Relaxed structures from a DFT study of Pt on Al's site in GaAlSb2 (P-4m2)

They can include metastable forms and reference structures, such as a clean host or a free molecule. Learned potentials proposed many of the starting structures, and made any amorphous part.

A periodic cell (Al11Ga12PtSb24, charge +1), relaxed in r2SCAN+rVV10 with forces of up to 0.18 eV/Å left:
48
Lattice="-4.3383 -8.6766 -6.1288 4.3383 -8.6766 6.1288 -8.6766 4.3383 6.1288" pbc="T T T"
Ga -4.337 -8.622 -6.074
Al -6.675 -6.483 -3.038
Sb -2.161 -8.598 -1.671
Sb -2.184 -4.445 -1.671
Sb -6.512 -8.679 -1.556
Sb -2.158 -13.02 -1.492
Sb -6.561 -4.301 -1.496
Ga -4.311 -8.654 -0.083
Ga -4.323 -4.38 -0.087
Ga 0.005 -13.039 0.059
Ga -8.696 -4.304 0.101
Sb -4.345 -10.826 1.481
Sb -0.054 -10.826 1.505
Sb -8.624 -6.534 1.535
Sb -4.342 -6.519 1.492
Sb -0.026 -6.523 1.507
Sb -4.229 -2.192 1.451
Sb 0.025 -2.191 1.453
Sb -0.074 -15.169 1.728
Sb -8.592 -2.162 1.734
Pt -10.84 -2.177 2.928
Al 2.121 -10.806 3.031
Al -10.826 -6.539 2.996
Al 2.151 -6.502 3.038
Al -2.107 -2.177 3.031
Al -6.485 -10.825 3.078
Al -2.21 -10.817 3.066
Al -6.475 -6.531 3.101
Al -2.189 -6.514 3.058
Al -6.319 -2.197 3.066
Sb -2.206 -8.673 4.637
Sb -6.468 -4.349 4.62
Sb -2.172 -4.338 4.582
Sb -6.472 -0.018 4.603
Sb -6.5 -12.967 4.674
Sb -6.495 -8.698 4.679
Sb 2.16 -8.65 4.652
Ga -8.703 -4.314 6.04
Ga -8.701 -0.057 6.026
Ga -0.026 -8.663 6.13
Ga -4.31 -4.339 6.143
Ga -0.017 -4.325 6.108
Ga -4.312 -0.03 6.131
Ga -4.345 -8.698 6.228
Sb -0.107 -6.485 7.648
Sb -4.353 -6.495 7.7
Sb -4.328 -2.18 7.68
Al -2.212 -6.479 9.262

A periodic cell (Al11Ga12PtSb24, charge +1, atomic moments summing to 1.1 μB), relaxed in r2SCAN+rVV10:
48
Lattice="-4.3383 -8.6766 -6.1288 4.3383 -8.6766 6.1288 -8.6766 4.3383 6.1288" pbc="T T T"
Al -6.481 -6.506 -3.064
Pt -2.158 -6.503 -3.034
Sb -2.169 -12.994 -1.515
Sb -6.508 -8.668 -1.522
Sb -2.175 -8.614 -1.521
Sb -2.184 -4.404 -1.508
Sb -6.51 -4.33 -1.52
Ga -4.345 -8.671 0.004
Ga -0.003 -8.668 -0.006
Ga -8.687 -4.34 -0.011
Ga -4.352 -4.342 0.007
Sb -4.329 -10.853 1.518
Sb -0.005 -10.861 1.52
Sb -8.676 -6.503 1.514
Sb -4.348 -6.508 1.535
Sb -0.001 -6.511 1.541
Sb -4.353 -2.16 1.529
Sb -0.024 -2.156 1.519
Sb 0.082 -15.181 1.57
Sb -8.753 -2.169 1.555
Al -10.851 -6.477 3.027
Al -6.504 -10.839 3.054
Al -2.168 -10.841 3.066
Al -6.518 -6.497 3.068
Al -2.177 -6.5 3.069
Al -6.538 -2.174 3.066
Al -2.185 -2.164 3.073
Sb -6.502 -13.014 4.591
Sb -6.505 -8.677 4.597
Sb -2.167 -8.678 4.608
Sb 2.175 -8.691 4.618
Sb -6.512 -4.336 4.612
Sb -2.175 -4.336 4.606
Sb -6.513 0.005 4.598
Ga -8.657 -13.014 6.117
Ga -8.661 -8.676 6.118
Ga -4.345 -8.677 6.115
Ga 0.003 -8.681 6.126
Ga -4.34 -4.335 6.129
Ga -0.004 -4.335 6.121
Ga -8.672 -0.013 6.122
Ga -4.345 -0.006 6.117
Sb -4.326 -6.517 7.649
Sb 0.024 -6.508 7.644
Sb -4.337 -2.168 7.651
Al -6.5 -6.54 9.165
Al -2.151 -6.513 9.181
Al -6.503 -2.164 9.184

A periodic cell (Al11Ga12PtSb24, charge +3), relaxed in r2SCAN+rVV10 with forces of up to 0.14 eV/Å left:
48
Lattice="-4.3383 -8.6766 -6.1288 4.3383 -8.6766 6.1288 -8.6766 4.3383 6.1288" pbc="T T T"
Al -6.468 -6.488 -3.017
Pt -2.156 -6.509 -2.961
Sb -2.171 -8.703 -1.593
Sb -2.219 -4.339 -1.569
Sb -2.155 -13.029 -1.482
Sb -6.508 -8.674 -1.533
Sb -6.54 -4.296 -1.492
Ga -4.335 -13.006 -0.003
Ga -4.35 -8.669 -0.028
Ga -12.965 -4.351 0.003
Ga -8.735 -4.377 -0.003
Ga -4.375 -4.344 -0.002
Sb -4.32 -10.837 1.507
Sb -0.005 -10.829 1.548
Sb -8.669 -6.531 1.509
Sb -4.317 -6.515 1.506
Sb -0.018 -6.527 1.524
Sb -4.388 -2.164 1.53
Sb -0.049 -2.18 1.504
Sb 0.15 -15.153 1.601
Sb -8.824 -2.18 1.577
Al -6.5 -10.825 3.036
Al -10.861 -6.582 2.983
Al -6.497 -6.503 3.035
Al -2.182 -10.817 3.075
Al -2.174 -6.503 3.075
Al -6.559 -2.191 3.107
Al -2.205 -2.176 3.063
Sb -6.511 -12.998 4.578
Sb -6.492 -8.668 4.594
Sb -2.177 -8.67 4.64
Sb -6.494 -4.367 4.62
Sb -2.16 -4.334 4.606
Sb -6.516 0.006 4.605
Sb 2.18 -8.642 4.669
Ga -4.365 -8.652 6.132
Ga -0.001 -8.681 6.137
Ga -8.628 -8.625 6.119
Ga -8.677 -4.332 6.084
Ga -4.313 -4.334 6.126
Ga -8.687 -0.044 6.087
Ga -4.34 -0.03 6.109
Sb 0.05 -6.498 7.641
Sb -4.306 -6.503 7.664
Sb -4.341 -2.172 7.652
Al -2.122 -6.516 9.185
Al -6.484 -6.444 9.159
Al -6.507 -2.167 9.167

A periodic cell (Al11Ga12PtSb24, charge -1), relaxed in r2SCAN+rVV10:
48
Lattice="-4.3383 -8.6766 -6.1288 4.3383 -8.6766 6.1288 -8.6766 4.3383 6.1288" pbc="T T T"
Al -6.514 -6.52 -3.123
Sb -2.206 -12.949 -1.574
Sb -6.475 -4.364 -1.554
Sb -6.508 -8.65 -1.514
Sb -2.164 -8.48 -1.512
Sb -2.204 -4.518 -1.496
Ga -0.019 -17.313 -0.027
Ga -0.055 -13.059 -0.028
Ga -4.316 -8.658 0.01
Ga -0.028 -8.67 0.012
Ga -8.631 -4.296 -0.031
Ga -4.334 -4.324 0.026
Ga -0.04 -4.325 -0.001
Sb 0.008 -15.18 1.538
Sb -4.343 -10.854 1.522
Sb -0.017 -10.887 1.485
Sb -8.679 -6.474 1.508
Sb 0.007 -6.497 1.537
Sb -4.323 -2.137 1.537
Sb -0.01 -2.123 1.508
Sb -4.374 -6.497 1.558
Sb -8.724 -2.196 1.565
Al 2.139 -10.985 3.04
Al -10.851 -6.365 3.043
Pt -10.878 -2.155 2.989
Al -6.524 -2.158 3.021
Al -6.515 -10.858 3.062
Al -2.161 -10.865 3.051
Al -6.537 -6.509 3.098
Al -2.176 -6.496 3.058
Al 2.158 -6.505 3.065
Al -2.16 -2.143 3.077
Sb -6.502 -13.03 4.603
Sb -6.528 -8.698 4.613
Sb -2.17 -8.681 4.573
Sb 2.165 -8.74 4.562
Sb -6.54 -4.315 4.601
Sb -2.194 -4.331 4.605
Sb -6.537 0 4.598
Ga -4.329 -8.75 6.117
Ga 0.002 -8.679 6.102
Ga -4.378 -4.353 6.13
Ga -0.014 -4.333 6.116
Ga -4.362 0.011 6.12
Sb -4.368 -6.555 7.63
Sb -0.032 -6.513 7.634
Sb -4.351 -2.172 7.648
Al -2.204 -6.514 9.176

A periodic cell (Al11Ga12PtSb24, charge -1, atomic moments summing to 1.2 μB), relaxed in r2SCAN+rVV10:
48
Lattice="-4.3383 -8.6766 -6.1288 4.3383 -8.6766 6.1288 -8.6766 4.3383 6.1288" pbc="T T T"
Al -6.583 -6.498 -3.077
Sb -2.152 -8.58 -1.615
Sb -2.166 -4.441 -1.615
Sb -2.177 -13.01 -1.523
Sb -6.505 -8.667 -1.535
Sb -6.511 -4.335 -1.519
Ga -0.026 -17.309 0.037
Ga -0.022 -13.062 0.041
Ga -8.664 -8.671 0.007
Ga -4.293 -8.673 -0.049
Ga -0.036 -8.682 -0.036
Ga -4.292 -4.353 -0.044
Ga -0.038 -4.337 -0.047
Ga -8.659 -4.294 0.056
Sb -0.022 -10.857 1.511
Sb -4.347 -10.84 1.509
Sb -8.654 -6.504 1.537
Sb -4.34 -6.516 1.508
Sb -0.002 -6.507 1.497
Sb -4.275 -2.172 1.494
Sb 0.029 -2.165 1.502
Sb -0.036 -15.188 1.618
Sb -8.636 -2.169 1.64
Al -2.167 -6.507 3.048
Pt -10.851 -2.171 2.952
Al 2.133 -10.864 3.071
Al -6.498 -10.842 3.088
Al -2.182 -10.848 3.064
Al -10.833 -6.485 3.065
Al -6.488 -6.522 3.091
Al 2.154 -6.503 3.051
Al -6.417 -2.169 3.054
Al -2.129 -2.156 3.053
Sb -2.186 -8.673 4.599
Sb 2.155 -8.674 4.604
Sb -6.498 -4.334 4.608
Sb -2.178 -4.334 4.588
Sb -6.496 -0.005 4.61
Sb -6.507 -12.996 4.654
Sb -6.504 -8.689 4.652
Ga -0.015 -8.669 6.126
Ga -4.337 -4.344 6.141
Ga -0.017 -4.337 6.123
Ga -4.327 -8.716 6.19
Sb -4.362 -6.509 7.675
Sb -0.07 -6.502 7.654
Sb -4.329 -2.169 7.663
Al -2.208 -6.49 9.235

A periodic cell (Al11Ga12PtSb24, charge -3), relaxed in r2SCAN+rVV10 with forces of up to 0.11 eV/Å left:
48
Lattice="-4.3383 -8.6766 -6.1288 4.3383 -8.6766 6.1288 -8.6766 4.3383 6.1288" pbc="T T T"
Al -6.435 -6.521 -3.133
Al -2.155 -10.802 -2.97
Sb -2.14 -8.578 -1.57
Sb -2.12 -4.434 -1.577
Sb -2.182 -13.025 -1.53
Sb -6.464 -8.646 -1.498
Sb -6.433 -4.382 -1.536
Ga -0.032 -17.291 0.031
Ga -0.03 -13.114 0.036
Ga -4.241 -8.719 0.001
Ga -0.055 -8.733 0.005
Ga -8.667 -8.638 -0.002
Ga -8.593 -4.275 0.023
Ga -4.228 -4.297 -0.024
Ga -0.051 -4.264 0.024
Sb 0.027 -10.911 1.529
Sb -8.683 -6.478 1.55
Sb -4.323 -6.498 1.498
Sb 0.036 -6.501 1.467
Sb 0.144 -15.208 1.59
Sb -4.348 -10.881 1.565
Sb -8.74 -2.167 1.588
Sb -4.312 -2.144 1.558
Sb 0.05 -2.11 1.566
Al -2.13 -6.495 3.024
Al -6.526 -2.14 3.033
Al -6.509 -10.872 3.119
Al -2.137 -10.884 3.069
Al 2.145 -10.891 3.142
Al -6.486 -6.514 3.07
Al 2.162 -6.504 3.055
Pt -10.806 -2.171 3.073
Al -2.132 -2.129 3.085
Sb -6.505 -8.676 4.633
Sb -2.141 -8.666 4.559
Sb 2.161 -8.672 4.579
Sb -6.533 -4.321 4.596
Sb -2.177 -4.335 4.599
Sb -6.53 0.008 4.625
Sb -6.494 -13.04 4.662
Ga -4.288 -8.742 6.146
Ga 0.007 -8.674 6.127
Ga -4.363 -4.357 6.135
Ga -0.007 -4.356 6.142
Sb -4.32 -2.161 7.649
Sb -4.382 -6.534 7.663
Sb -0.018 -6.52 7.679
Al -2.203 -6.501 9.208

A periodic cell (Al11Ga12PtSb24, charge -2, atomic moments summing to 0.6 μB), relaxed in r2SCAN+rVV10:
48
Lattice="-4.3383 -8.6766 -6.1288 4.3383 -8.6766 6.1288 -8.6766 4.3383 6.1288" pbc="T T T"
Al -6.496 -6.52 -3.126
Al -2.176 -10.748 -3.036
Sb -2.207 -12.984 -1.562
Sb -6.506 -8.652 -1.513
Sb -2.177 -8.532 -1.54
Sb -2.177 -4.489 -1.542
Sb -6.476 -4.372 -1.544
Ga -0.057 -13.083 -0.001
Ga -4.305 -8.69 0.004
Ga -0.059 -8.697 0.004
Ga -8.632 -4.292 0.001
Ga -4.299 -4.321 -0.002
Ga -0.057 -4.297 0
Sb 0.037 -15.2 1.546
Sb -4.36 -10.868 1.539
Sb -0.009 -10.895 1.501
Sb -8.687 -6.485 1.526
Sb -4.362 -6.504 1.53
Sb 0.005 -6.496 1.502
Sb -4.325 -2.145 1.534
Sb 0.005 -2.129 1.534
Sb -8.723 -2.177 1.562
Al -2.167 -6.498 3.04
Pt -10.858 -2.173 2.998
Al -6.526 -2.155 3.023
Al 2.133 -10.954 3.082
Al -6.525 -10.87 3.087
Al -2.164 -10.877 3.057
Al -6.522 -6.516 3.086
Al 2.144 -6.51 3.06
Al -2.161 -2.14 3.077
Sb -6.514 -13.037 4.63
Sb -6.529 -8.694 4.619
Sb -2.169 -8.676 4.562
Sb 2.152 -8.719 4.561
Sb -6.55 -4.321 4.596
Sb -2.199 -4.336 4.598
Sb -6.54 -0.004 4.606
Ga -4.32 -8.744 6.126
Ga -0.006 -8.676 6.109
Ga 4.295 -8.64 6.13
Ga -4.384 -4.359 6.131
Ga -0.024 -4.344 6.123
Ga -4.357 0.016 6.126
Sb -4.379 -6.546 7.642
Sb -0.038 -6.516 7.649
Sb -4.351 -2.174 7.649
Al -2.211 -6.511 9.193

A periodic cell (Al11Ga12PtSb24, atomic moments summing to 0.6 μB), relaxed in r2SCAN+rVV10:
48
Lattice="-4.3383 -8.6766 -6.1288 4.3383 -8.6766 6.1288 -8.6766 4.3383 6.1288" pbc="T T T"
Al -6.596 -6.503 -3.076
Sb -2.159 -8.537 -1.565
Sb -2.172 -4.485 -1.585
Sb -2.186 -12.983 -1.535
Sb -6.508 -8.668 -1.534
Sb -6.525 -4.332 -1.517
Ga -0.013 -17.317 0.021
Ga -0.03 -13.042 0.01
Ga -8.662 -8.675 0.01
Ga -4.32 -8.669 -0.025
Ga -4.323 -4.372 -0.038
Ga -8.67 -4.295 0.054
Sb -0.027 -10.859 1.503
Sb -4.341 -10.848 1.51
Sb -8.648 -6.497 1.539
Sb -4.353 -6.517 1.529
Sb 0.002 -6.511 1.525
Sb -4.268 -2.175 1.483
Sb 0.015 -2.165 1.49
Sb -0.051 -15.168 1.614
Sb -8.637 -2.153 1.655
Pt -10.865 -2.177 2.944
Al 2.143 -10.899 3.034
Al -10.836 -6.447 3.033
Al -6.494 -10.837 3.082
Al -2.18 -10.846 3.062
Al -6.496 -6.519 3.108
Al -2.174 -6.502 3.056
Al -6.404 -2.178 3.051
Al -2.133 -2.164 3.054
Sb -6.501 -12.992 4.648
Sb -2.179 -8.676 4.598
Sb 2.167 -8.698 4.603
Sb -6.492 -4.331 4.618
Sb -2.178 -4.334 4.595
Sb -6.485 -0.007 4.608
Sb -6.503 -8.694 4.655
Ga -0.006 -8.674 6.113
Ga -8.691 -4.329 6.103
Ga -4.333 -4.335 6.144
Ga -0.016 -4.337 6.118
Ga -8.692 -0.027 6.081
Ga -4.32 -8.706 6.172
Sb -0.067 -6.506 7.645
Sb -4.347 -6.512 7.668
Sb -4.328 -2.166 7.671
Al -2.199 -6.494 9.23
Al -6.513 -2.165 9.183

A periodic cell (Al11Ga12PtSb24, atomic moments summing to 1.7 μB), relaxed in r2SCAN+rVV10:
48
Lattice="-4.3383 -8.6766 -6.1288 4.3383 -8.6766 6.1288 -8.6766 4.3383 6.1288" pbc="T T T"
Al -6.475 -6.502 -3.06
Pt -2.16 -6.505 -3.019
Sb -2.179 -8.663 -1.564
Sb -2.177 -4.357 -1.555
Sb -2.167 -13.021 -1.513
Sb -6.502 -8.67 -1.526
Sb -6.511 -4.33 -1.515
Ga -4.326 -8.683 -0.006
Ga -0.028 -8.686 -0.02
Ga -8.689 -4.329 0.013
Ga -4.329 -4.334 -0.01
Ga -0.019 -4.331 -0.016
Sb -4.336 -10.854 1.521
Sb -0.002 -10.858 1.524
Sb -8.679 -6.508 1.519
Sb -4.336 -6.508 1.512
Sb -0.004 -6.509 1.508
Sb -4.355 -2.163 1.527
Sb -0.013 -2.158 1.521
Sb 0.088 -15.185 1.57
Sb -8.751 -2.167 1.562
Al -6.505 -10.841 3.068
Al -2.169 -10.845 3.069
Al -10.851 -6.519 3.051
Al -6.506 -6.501 3.058
Al -2.169 -6.503 3.058
Al -6.537 -2.171 3.071
Al -2.18 -2.161 3.067
Sb -6.506 -13.014 4.601
Sb -6.5 -8.669 4.599
Sb -2.171 -8.673 4.604
Sb 2.169 -8.67 4.617
Sb -6.515 -4.34 4.608
Sb -2.174 -4.335 4.596
Sb -6.514 0.003 4.603
Ga -8.665 -13.001 6.135
Ga -8.661 -8.69 6.135
Ga -4.341 -8.685 6.14
Ga -0.004 -8.677 6.133
Ga -4.34 -4.336 6.129
Ga -0.006 -4.342 6.126
Ga -4.338 0.002 6.121
Sb -4.335 -2.166 7.65
Sb -4.33 -6.508 7.651
Sb 0.019 -6.508 7.652
Al -6.504 -6.498 9.185
Al -2.157 -6.508 9.194
Al -6.514 -2.167 9.179

A periodic cell (Al11Ga12PtSb24, charge +2, atomic moments summing to 0.6 μB), relaxed in r2SCAN+rVV10:
48
Lattice="-4.3383 -8.6766 -6.1288 4.3383 -8.6766 6.1288 -8.6766 4.3383 6.1288" pbc="T T T"
Al -6.559 -6.478 -3.023
Pt -2.164 -6.507 -3.037
Sb -2.172 -8.677 -1.605
Sb -2.196 -4.351 -1.599
Sb -2.159 -13.019 -1.488
Sb -6.519 -8.675 -1.546
Sb -6.548 -4.288 -1.493
Ga -4.343 -12.997 -0.005
Ga -4.348 -8.652 -0.046
Ga -4.354 -4.355 -0.033
Ga -12.995 -4.323 0.022
Ga -8.72 -4.336 0.041
Sb -4.333 -10.823 1.497
Sb -0.029 -10.822 1.533
Sb -8.652 -6.524 1.516
Sb -4.33 -6.511 1.505
Sb -0.024 -6.519 1.514
Sb -4.322 -2.17 1.5
Sb -0.02 -2.181 1.489
Sb 0.034 -15.155 1.643
Sb -8.706 -2.163 1.643
Al -10.845 -6.563 2.987
Al -6.495 -10.814 3.058
Al -2.197 -10.807 3.073
Al -6.493 -6.508 3.066
Al -2.182 -6.5 3.068
Al -6.455 -2.186 3.093
Al -2.167 -2.174 3.051
Sb -6.507 -12.973 4.621
Sb -6.485 -8.674 4.633
Sb -2.192 -8.664 4.64
Sb -6.48 -4.353 4.62
Sb -2.162 -4.331 4.598
Sb -6.492 0.005 4.605
Sb 2.159 -8.635 4.662
Ga -0.022 -8.661 6.146
Ga -8.646 -8.645 6.146
Ga -8.684 -4.322 6.071
Ga -4.311 -4.329 6.134
Ga -8.687 -0.038 6.065
Ga -4.33 -0.027 6.125
Ga -4.353 -8.655 6.184
Sb -4.323 -6.484 7.685
Sb -0.013 -6.483 7.654
Sb -4.333 -2.173 7.668
Al -2.159 -6.488 9.223
Al -6.516 -6.432 9.156
Al -6.519 -2.158 9.164

A periodic cell (Al11Ga12PtSb24, atomic moments summing to 0.6 μB), relaxed in r2SCAN+rVV10:
48
Lattice="-4.3383 -8.6766 -6.1288 4.3383 -8.6766 6.1288 -8.6766 4.3383 6.1288" pbc="T T T"
Al -2.185 -10.739 -3.081
Al -6.549 -6.494 -3.093
Pt -2.305 -6.509 -3.106
Sb -2.229 -12.961 -1.558
Sb -6.516 -8.652 -1.532
Sb -2.125 -8.526 -1.504
Sb -2.151 -4.484 -1.509
Sb -6.539 -4.337 -1.51
Ga -0.074 -13.019 -0.038
Ga -4.331 -8.651 -0.015
Ga -0.007 -8.678 0.042
Ga -4.342 -4.354 -0.014
Ga -8.711 -4.309 0.034
Ga -0.016 -4.337 0.024
Sb -0.037 -15.162 1.505
Sb -0.037 -10.887 1.523
Sb -4.35 -10.84 1.509
Sb -8.686 -6.498 1.533
Sb -4.371 -6.505 1.545
Sb -4.349 -2.168 1.52
Sb -0.023 -2.127 1.522
Sb -0.015 -6.507 1.559
Sb -8.773 -2.175 1.648
Al 2.135 -10.941 3.049
Al -6.517 -10.837 3.064
Al -2.196 -10.849 3.073
Al -6.531 -6.503 3.098
Al -2.2 -6.505 3.082
Al 2.148 -6.503 3.069
Al -6.525 -2.172 3.066
Al -2.186 -2.154 3.07
Sb -6.535 -13.001 4.619
Sb -6.541 -8.687 4.625
Sb -2.218 -8.686 4.62
Sb 2.121 -8.721 4.585
Sb -6.526 -4.33 4.63
Sb -2.205 -4.329 4.607
Sb -6.523 0.001 4.619
Ga -0.037 -8.68 6.127
Ga 4.28 -8.655 6.106
Ga -4.363 -4.333 6.146
Ga -0.037 -4.332 6.123
Ga -4.346 0.008 6.127
Ga -4.384 -8.717 6.167
Sb -0.053 -6.505 7.649
Sb -4.37 -6.52 7.66
Sb -4.356 -2.16 7.664
Al -2.208 -6.504 9.209

A periodic cell (Al23Ga24PtSb48, charge +1), relaxed in r2SCAN+rVV10:
96
Lattice="8.6766 0 -12.2576 4.3383 13.0149 -6.1288 8.6766 4.3383 12.2576" pbc="T T T"
Al 10.858 10.856 -15.327
Sb 15.288 13.027 -13.899
Sb 10.843 8.684 -13.787
Sb 10.863 13.029 -13.794
Ga 13.086 13.073 -12.353
Ga 13.011 8.665 -12.266
Ga 8.753 0.075 -12.166
Sb 8.64 6.551 -10.77
Sb 13.055 10.871 -10.804
Sb 12.997 6.475 -10.739
Sb 8.676 10.874 -10.748
Sb 17.368 15.196 -10.75
Sb 8.762 2.275 -10.611
Al 10.875 10.855 -9.256
Al 6.503 2.208 -9.161
Pt 10.903 2.2 -9.155
Al 10.8 6.538 -9.241
Al 15.187 10.844 -9.213
Al 6.509 10.858 -9.195
Al 15.196 15.177 -9.209
Sb 10.688 4.329 -7.737
Sb 6.506 8.685 -7.659
Sb 10.847 8.686 -7.687
Sb 15.163 8.664 -7.682
Sb 10.89 13 -7.692
Sb 15.207 13.01 -7.668
Sb 6.455 4.373 -7.637
Sb 6.519 13.023 -7.643
Ga 12.929 4.283 -6.229
Ga 8.679 8.655 -6.153
Ga 12.999 8.657 -6.154
Ga 8.722 12.955 -6.174
Ga 8.604 4.376 -6.112
Ga 4.345 8.701 -6.126
Ga 13.042 13.002 -6.148
Ga 17.364 13.014 -6.129
Sb 12.984 6.466 -4.658
Sb 4.326 2.191 -4.615
Sb 8.694 2.183 -4.637
Sb 4.328 6.537 -4.595
Sb 8.652 6.514 -4.58
Sb 8.71 10.811 -4.63
Sb 13.027 10.829 -4.624
Sb 17.351 10.841 -4.616
Sb 4.362 10.869 -4.594
Sb 13.014 15.172 -4.63
Sb 17.358 15.186 -4.607
Al 6.509 2.161 -3.088
Al 10.846 6.482 -3.078
Al 15.158 6.481 -3.091
Al 6.548 10.792 -3.087
Al 10.867 10.82 -3.077
Al 15.188 10.835 -3.074
Al 19.509 10.848 -3.06
Al 10.853 15.146 -3.073
Al 15.179 15.19 -3.077
Al 6.475 6.474 -3.029
Sb 2.154 4.327 -1.529
Sb 6.475 4.288 -1.487
Sb 10.855 4.324 -1.53
Sb 15.234 4.368 -1.477
Sb 6.515 8.647 -1.505
Sb 10.85 8.654 -1.537
Sb 15.161 8.655 -1.534
Sb 10.883 12.989 -1.532
Sb 15.177 13.017 -1.547
Ga 8.678 4.328 -0.012
Ga 13.032 4.336 -0.002
Ga 8.69 8.657 -0.001
Ga 13.002 8.672 -0.004
Ga 17.34 8.713 -0.012
Ga 8.729 13.018 -0.01
Ga 13.035 13.016 0.005
Ga 17.338 13.06 -0.032
Ga 4.269 4.262 0.062
Sb 8.685 6.491 1.52
Sb 13.027 6.51 1.517
Sb 8.679 10.839 1.505
Sb 13.002 10.846 1.514
Sb 13.016 15.19 1.518
Sb 4.282 2.024 1.567
Al 6.501 6.487 3.045
Al 10.854 6.506 3.067
Al 10.843 10.857 3.062
Al 15.162 10.859 3.053
Al 10.866 15.211 3.083
Sb 6.469 4.312 4.574
Sb 10.838 4.338 4.601
Sb 10.812 8.683 4.598
Sb 10.853 13.028 4.606
Ga 8.651 4.329 6.107
Ga 13.02 4.365 6.113
Ga 8.641 8.668 6.116
Ga 12.961 8.71 6.139
Sb 8.655 6.499 7.635
Al 10.828 6.498 9.182

A periodic cell (Al23Ga24PtSb48, atomic moments summing to 0.6 μB), relaxed in r2SCAN+rVV10:
96
Lattice="8.6766 0 -12.2576 4.3383 13.0149 -6.1288 8.6766 4.3383 12.2576" pbc="T T T"
Al 10.838 6.489 -15.289
Al 10.862 10.843 -15.321
Sb 10.841 8.675 -13.773
Sb 10.853 13.026 -13.796
Ga 13.091 13.086 -12.375
Ga 8.671 8.692 -12.252
Ga 13.016 8.665 -12.259
Ga 8.686 0.061 -12.202
Sb 13.058 10.883 -10.809
Sb 17.364 15.187 -10.761
Sb 8.65 6.521 -10.739
Sb 12.999 6.484 -10.723
Sb 8.677 10.859 -10.726
Sb 8.735 2.216 -10.639
Pt 10.875 2.196 -9.17
Al 10.814 6.52 -9.201
Al 15.191 10.849 -9.217
Al 6.509 10.855 -9.17
Al 10.886 10.863 -9.245
Al 15.194 15.173 -9.223
Sb 10.763 4.308 -7.713
Sb 10.861 8.692 -7.682
Sb 15.187 8.677 -7.672
Sb 10.885 13.008 -7.683
Sb 15.206 13.013 -7.668
Sb 6.472 4.343 -7.646
Sb 6.504 8.675 -7.643
Sb 6.507 13.018 -7.624
Ga 12.946 4.314 -6.195
Ga 8.713 12.989 -6.157
Ga 4.343 0.008 -6.124
Ga 8.643 4.374 -6.141
Ga 4.336 8.687 -6.112
Ga 8.691 8.664 -6.144
Ga 13.022 8.672 -6.147
Ga 13.04 13.011 -6.145
Ga 17.362 13.009 -6.122
Sb 4.329 2.176 -4.597
Sb 8.689 2.186 -4.645
Sb 4.324 6.515 -4.585
Sb 8.655 6.506 -4.591
Sb 13.005 6.49 -4.643
Sb 8.711 10.826 -4.63
Sb 13.03 10.844 -4.62
Sb 17.357 10.842 -4.594
Sb 4.353 10.866 -4.601
Sb 13.031 15.18 -4.619
Sb 17.363 15.184 -4.604
Al 6.517 2.165 -3.083
Al 10.849 6.491 -3.087
Al 15.161 6.492 -3.077
Al 6.542 10.803 -3.093
Al 10.866 10.835 -3.074
Al 15.185 10.843 -3.06
Al 10.873 15.157 -3.059
Al 15.195 15.185 -3.061
Al 2.159 2.159 -3.046
Al 6.483 6.471 -3.031
Sb 6.623 13.038 -1.655
Sb 2.142 4.317 -1.484
Sb 6.467 4.291 -1.481
Sb 10.844 4.324 -1.545
Sb 15.191 4.346 -1.509
Sb 6.51 8.651 -1.514
Sb 10.839 8.662 -1.543
Sb 15.156 8.666 -1.532
Sb 10.886 12.998 -1.517
Sb 15.188 13.018 -1.522
Ga 8.676 4.328 -0.012
Ga 13.009 4.332 -0.009
Ga 8.683 8.662 -0.003
Ga 12.991 8.67 -0.01
Ga 17.305 8.671 0.021
Ga 8.707 13.008 -0.02
Ga 13.036 13.016 0.019
Ga 4.271 4.255 0.095
Sb 8.672 6.496 1.52
Sb 12.996 6.506 1.513
Sb 8.687 10.839 1.509
Sb 13.008 10.84 1.521
Sb 13.02 15.187 1.538
Sb 4.302 2.031 1.615
Al 6.503 6.489 3.064
Al 10.837 6.499 3.071
Al 15.164 6.524 3.057
Al 10.846 10.845 3.067
Al 15.165 10.847 3.069
Al 10.845 15.192 3.07
Sb 6.49 4.319 4.601
Sb 10.842 4.336 4.614
Sb 10.835 8.675 4.606
Sb 10.85 13.017 4.608
Ga 8.665 4.334 6.137
Ga 8.669 8.676 6.13
Ga 12.99 8.687 6.148
Sb 8.667 6.509 7.656
